Computed values

formula, system, method, remark, result
a free-standing (011) film of 8 cation layers cut from polar orthorhombic (Pca21) Hf0.5Zr0.5O2, "polar axis c, Hf and Zr in alternate planes, at -3% biaxial strain, bare", HSE06 on r2SCAN+rVV10 geometries, this method missed its lab check; it may have no barrier to the lower form; only metastable; the k-mesh can miss a band edge, "ionisation energy (from the bulk band edge, polarization's positive face) 7.15 eV; ionisation energy (from the bulk band edge, polarization's negative face) 8.79 eV"
a free-standing (0001) film of 6 cation layers cut from hexagonal (P-3m1) La2O3, "indexed on a 3.9 × 3.9 × 6.1 Å cell, 2×2 cell, bare, doped with 1 Hf for La and 1 N for O per 53 Å² cell, dopants in the outermost cation layer", one-shot HSE06 on r2SCAN+rVV10 orbitals and geometries, not checked against measurements; includes a lasting rearrangement of the host; the k-mesh can miss a band edge, ionisation energy (face near the dopants) 5.15 eV; ionisation energy (far face) 5.60 eV; electron affinity (face near the dopants) 1.12 eV; electron affinity (far face) 1.57 eV; calculated band gap (counting any surface states) 4.03 eV
a free-standing (011) film of 8 cation layers cut from polar orthorhombic (Pca21) HfO2, "polar axis c, with 3 × (O replaced by NH) on each face per 37 Å² cell", HSE06 on r2SCAN+rVV10 geometries, not checked against measurements; it may have no barrier to the lower form; sensitive to the arrangement of H; only metastable; the k-mesh can miss a band edge, ionisation energy (polarization's negative face) 5.09 eV; electron affinity (polarization's negative face) 1.78 eV
freestanding (210)-oriented antipolar Pbca ZrO₂ thin film with a thickness of 8 cation layers, "indexing cell 10.1 Å × 5.3 Å × 5.1 Å, H₂O uptake of 3 per 74 Å² per side", r2SCAN+rVV10, the same calculation in HSE06 missed its lab check; sensitive to the arrangement of H; the k-mesh can miss a band edge, "ionisation energy (from the bulk band edge, mean of both faces) 6.61 eV"
self-standing CeO₂(111) film of 5 cationic layers derived from the bulk Fm-3m fluorite structure, 3 HCl adsorbed on each surface per 51 Å² cell, r2SCAN+rVV10, the same calculation in HSE06 missed its lab check; sensitive to the arrangement of H; the k-mesh can miss a band edge, "ionisation energy (from the bulk band edge, mean of both faces) 8.42 eV"
"slab model of the monoclinic ZrO₂ (1̄11) surface (P21/c, free-standing, 6 cation layers)", "bare slab, 2 Sc_Zr + 1 V_O per 44 Å² cell, Sc in the 2nd cation layer", r2SCAN+rVV10, not checked against measurements; includes a move of the O vacancy to the surface; the k-mesh can miss a band edge, ionisation energy (face near the dopants) 6.21 eV; ionisation energy (far face) 6.84 eV; electron affinity (face near the dopants) 2.31 eV; electron affinity (far face) 2.94 eV; calculated band gap (counting any surface states) 3.90 eV
freestanding (001)-oriented antipolar Pbca ZrO₂ thin film with a thickness of 6 cation layers, "Miller indices on a 10.1 × 5.3 × 5.1 Å lattice, bare, 1 Ti dopant(s) on Zr sites per 53 Å², dopants in the central layers of the film", one-shot HSE06 on r2SCAN+rVV10 orbitals and geometries, not checked against measurements; the k-mesh can miss a band edge, ionisation energy (face with the higher vacuum level) 7.74 eV; ionisation energy (face with the lower vacuum level) 7.72 eV; electron affinity (face with the higher vacuum level) 2.90 eV; electron affinity (face with the lower vacuum level) 2.87 eV; calculated band gap (counting any surface states) 4.84 eV
"free-standing (0001) film of hexagonal La₂O₃, space group P-3m1, 6 cation layers thick", "indexed on a 3.9 × 3.9 × 6.1 Å cell, 2×2 cell, bare, doped with 1 Si for La and 1 N for O per 53 Å² cell, dopants in the outermost cation layer", r2SCAN+rVV10, not checked against measurements; includes a lasting rearrangement of the host; the k-mesh can miss a band edge, ionisation energy (face near the dopants) 3.99 eV; ionisation energy (far face) 4.45 eV; electron affinity (face near the dopants) 1.32 eV; electron affinity (far face) 1.78 eV; calculated band gap (counting any surface states) 2.67 eV
"wurtzite AlN (101̄0) slab model (space group P63mc, 6 cation layers, no substrate)", "3×2 cell, bare, 1 Ga_Al per 92 Å² cell, dopants in the outermost cation layer", one-shot HSE06 on r2SCAN+rVV10 orbitals and geometries, not checked against measurements; the k-mesh can miss a band edge, ionisation energy (face near the dopants) 6.47 eV; ionisation energy (far face) 6.43 eV; electron affinity (face near the dopants) 2.54 eV; electron affinity (far face) 2.50 eV; calculated band gap (counting any surface states) 3.93 eV
"slab model of the monoclinic Hf₀.₅Zr₀.₅O₂ (001) surface (P21/c, free-standing, 6 cation layers)", "Hf and Zr in alternate planes, 2×1 cell, bare, doped with 1 Zn for Hf and 1 O vacancy per 53 Å² cell, dopants in the middle layers", r2SCAN+rVV10, not checked against measurements; the k-mesh can miss a band edge, ionisation energy (face with the higher vacuum level before doping) 8.09 eV; ionisation energy (face with the lower vacuum level before doping) 7.34 eV; electron affinity (face with the higher vacuum level before doping) 4.06 eV; electron affinity (face with the lower vacuum level before doping) 3.32 eV; calculated band gap (counting any surface states) 4.03 eV
a free-standing (111) film of 6 cation layers cut from polar orthorhombic (Pca21) ZrO2, "polar axis c, with 1 × (OH⁻ added on the positive face and H⁺ added on the negative face), doped with 2 Y for Zr and 1 O vacancy per 46 Å² cell, dopants in the outermost cation layer at the polarization's positive face", r2SCAN+rVV10, not checked against measurements; includes a lasting rearrangement of the host; sensitive to the arrangement of H; the k-mesh can miss a band edge, ionisation energy (polarization's positive face) 5.95 eV; ionisation energy (polarization's negative face) 6.31 eV; electron affinity (polarization's positive face) 1.66 eV; electron affinity (polarization's negative face) 2.02 eV; calculated band gap (counting any surface states) 4.29 eV
unsupported (001) nanosheet of 2 cation layers taken from the Pbcn polymorph of SnO₂ (isostructural with α-PbO₂), "indexed with a = 4.7 Å, b = 5.7 Å, c = 5.2 Å, no adsorbates", HSE06 on r2SCAN+rVV10 geometries, "not checked against measurements; the film left that phase as it relaxed, and what it became depends on the search; the k-mesh can miss a band edge", ionisation energy (mean of both faces) 8.46 eV; electron affinity (mean of both faces) 5.97 eV; calculated band gap (counting any surface states) 2.50 eV
"substrate-free ultrathin film of anatase-type TiO₂ (parent space group I41/amd, (110) orientation, 12 cation layers)", 1 HF adsorbed on each surface per 25 Å² cell, r2SCAN+rVV10, not checked against measurements; sensitive to the arrangement of H; the k-mesh can miss a band edge, ionisation energy (mean of both faces) 9.09 eV; electron affinity (mean of both faces) 6.38 eV; calculated band gap (counting any surface states) 2.73 eV
a free-standing (001) film of 6 cation layers cut from monoclinic (P21/c) ZrO2, "2×1 cell, bare, doped with 1 Mg for Zr and 1 O vacancy per 54 Å² cell, dopants in the outermost cation layer", r2SCAN+rVV10, not checked against measurements; the k-mesh can miss a band edge, ionisation energy (face near the dopants) 7.25 eV; ionisation energy (far face) 7.83 eV; electron affinity (face near the dopants) 3.25 eV; electron affinity (far face) 3.82 eV; calculated band gap (counting any surface states) 4.00 eV
polar o-phase (Pca21) ZrO₂ (100) film with 6 layers of metal ions and vacuum on both sides, "polar axis c, 1×2 cell, bare, 2 Sm for Zr and 1 O vacancy per 51 Å² cell, dopants in the middle layers", one-shot HSE06 on r2SCAN+rVV10 orbitals and geometries, not checked against measurements; the doped film is only metastable; the k-mesh can miss a band edge; 4f levels left out, ionisation energy (face with the higher vacuum level) 8.35 eV; ionisation energy (face with the lower vacuum level) 7.99 eV; electron affinity (face with the higher vacuum level) 3.45 eV; electron affinity (face with the lower vacuum level) 3.09 eV; calculated band gap (counting any surface states) 4.90 eV
freestanding (001)-oriented antipolar Pbca Hf₀.₅Zr₀.₅O₂ thin film with a thickness of 6 cation layers, "indexed with a 10.0 × 5.2 × 5.1 Å unit cell, Hf and Zr alternating plane by plane, unpassivated faces, 1 Sr at Hf sites plus 1 vacant O site per 53 Å² cell, dopants in the outermost cation layer", r2SCAN+rVV10, not checked against measurements; the k-mesh can miss a band edge, ionisation energy (face near the dopants) 6.35 eV; ionisation energy (far face) 7.05 eV; electron affinity (face near the dopants) 2.44 eV; electron affinity (far face) 3.13 eV; calculated band gap (counting any surface states) 3.91 eV
free-standing (110)-cut membrane of rutile-structured TiO₂ (P42/mnm) comprising 6 cationic layers, "Zn-doped on Ti sites in a 2×1 cell, 1 Zn and 1 O vacancy per 38 Å² cell, bare, dopants in the outermost cation layer", one-shot HSE06 on r2SCAN+rVV10 orbitals and geometries, not checked against measurements; the k-mesh can miss a band edge, ionisation energy (face near the dopants) 7.73 eV; ionisation energy (far face) 8.11 eV
T-phase (P42/nmc) Hf₀.₅Zr₀.₅O₂ (101) film with 6 layers of metal ions and vacuum on both sides, "indexed on a 3.6 × 3.6 × 5.2 Å cell, Hf and Zr in alternate planes, with 2 H2O taken up on each face, doped with 2 Y for Hf and 1 O vacancy per 45 Å² cell, dopants in the second cation layer at the face with the higher vacuum level before doping", r2SCAN+rVV10, not checked against measurements; sensitive to the arrangement of H; the k-mesh can miss a band edge, ionisation energy (face with the higher vacuum level before doping) 6.83 eV; ionisation energy (face with the lower vacuum level before doping) 6.10 eV; electron affinity (face with the higher vacuum level before doping) 2.76 eV; electron affinity (face with the lower vacuum level before doping) 2.04 eV; calculated band gap (counting any surface states) 4.06 eV
free-standing (001)-cut membrane of rutile-structured GeO₂ (P42/mnm) comprising 10 cationic layers, "2×2 supercell, 8 H₂O adsorbed on each surface per 78 Å² cell", r2SCAN+rVV10, the same calculation in HSE06 missed its lab check; sensitive to the arrangement of H; the k-mesh can miss a band edge, "ionisation energy (from the bulk band edge, mean of both faces) 6.27 eV"
"freestanding (0001)-oriented α-Al₂O₃ (corundum structure, R3̄c) film 7 cation layers thick", "hkl referred to a 4.8×4.8×13.0 Å cell, p(2×2) surface cell, clean surfaces, 2 Mg substituting Al and 1 O vacancy per 78 Å², dopants at the film centre", one-shot HSE06 on r2SCAN+rVV10 orbitals and geometries, not checked against measurements; the k-mesh can miss a band edge, ionisation energy (mean of both faces) 7.50 eV; electron affinity (mean of both faces) 2.20 eV; calculated band gap (counting any surface states) 5.30 eV
free-standing (110)-cut membrane of rutile-structured SnO₂ (P42/mnm) comprising 6 cationic layers, "2×1 surface cell, unpassivated surfaces, 1 Zn_Sn and 1 V_O per 43 Å² supercell, dopants in the central layers of the slab", r2SCAN+rVV10, not checked against measurements; the k-mesh can miss a band edge, ionisation energy (mean of both faces) 7.76 eV; electron affinity (mean of both faces) 6.58 eV; calculated band gap (counting any surface states) 1.18 eV
T-phase (P42/nmc) ZrO₂ (101) film with 6 layers of metal ions and vacuum on both sides, "hkl for a 3.6 × 3.6 × 5.2 Å cell, adsorbate-free, 1 Zr → Be substitution + 1 O vacancy per 45 Å² cell, Be in cation layer 1 from the surface", r2SCAN+rVV10, not checked against measurements; the k-mesh can miss a band edge, ionisation energy (face near the dopants) 6.51 eV; ionisation energy (far face) 6.60 eV; electron affinity (face near the dopants) 2.80 eV; electron affinity (far face) 2.89 eV; calculated band gap (counting any surface states) 3.72 eV
(001) slab in vacuum with 5 cation layers cleaved from bulk θ-Al₂O₃ (space group C2/m), "indexed with a = 11.8 Å, b = 2.9 Å, c = 5.6 Å, no adsorbates", r2SCAN+rVV10, not checked against measurements; the k-mesh can miss a band edge, ionisation energy (face with the higher vacuum level) 8.61 eV; electron affinity (face with the higher vacuum level) 4.96 eV; calculated band gap (counting any surface states) 3.66 eV
polar o-phase (Pca21) Hf₀.₅Zr₀.₅O₂ (001) film with 6 layers of metal ions and vacuum on both sides, "polarization parallel to c, Hf and Zr on alternate planes, 1×2 cell, 2 × (OH⁻ added at the polarization's positive face, H⁺ added at its negative face), 2 Ga substituting Hf and 1 O vacancy per 53 Å² cell, dopants in the middle layers of the film", one-shot HSE06 on r2SCAN+rVV10 orbitals and geometries, not checked against measurements; the doped film is only metastable; includes a lasting rearrangement of the host; sensitive to the arrangement of H; the k-mesh can miss a band edge, ionisation energy (polarization's positive face) 7.62 eV; ionisation energy (polarization's negative face) 7.78 eV; electron affinity (polarization's positive face) 2.29 eV; electron affinity (polarization's negative face) 2.45 eV; calculated band gap (counting any surface states) 5.33 eV